Simulation summary

Compound, System, Theory, Remark, pre-reaction HOMO level of the slab relative to E_vac [eV], Slab LUMO energy relative to vacuum before the reaction step [eV], E_HOMO − E_vac of the slab after the reaction step with any gaseous product removed [eV]
hydrogen-covered (110) surface of silicon, "reaction GeCl4(g) + H* → GeCl3* + HCl(g) (exchange with a surface group; the two bonds swap partners) at a surface Si atom, cell area 1.25 nm²", r²SCAN+rVV10, "its k-points omit Γ, so the gap may be too wide", -5.30, -3.23, -6.01